Simulation summary

gas-phase dissociative electron attachment e⁻ + Hf(NMe2)4 → Hf(NMe2)3⁻ + NMe2 | r2SCAN-D4//ωB97X-D3(BJ) (remark: not checked against measurements) | thermochemical threshold E_th(0 K): 3.76 eV
gas-phase dissociative ionization e⁻ + Mo(NtBu)2Cl → Mo(NtBu)Cl⁺ + NtBu + 2 e⁻ | PBE0-D3(BJ)//ωB97X-D3(BJ) (remark: not checked against measurements) | thermochemical threshold E_th(0 K): 11.59 eV